| Compound | Symmetry | Functional | Incompressibility [GPa] |
|---|---|---|---|
| ScOF | P-6m2 | DFT-r2SCAN | 131 |
| KNaAl2Sb8 | P21/m | r²SCAN+rVV10 | 26 |
| Te3Se | P3121 | r²SCAN+rVV10 | 24 |
| ordered K0.75Li0.25Si | P21/c | DFT-r2SCAN | 17 |
| Ga3O4 | C2/m | DFT-r2SCAN | 103 |
| Se5S | C2/c | r²SCAN+rVV10 | 17 |
| Zn5OS4 | I-4 | r²SCAN+rVV10 | 92 |
| CeTiN2 | C2/m | DFT-r2SCAN | 197 |
| La2Rh5PdB4 | Pmmm | DFT-r2SCAN | 202 |
| PtGeIrAsS2 | Pc | r²SCAN+rVV10 | 170 |
| Ag3ZrTeI5 | Cm | r²SCAN+rVV10 | 18 |
| Ba6SrCa2Al6O18 | R-3m | DFT-r2SCAN | 100 |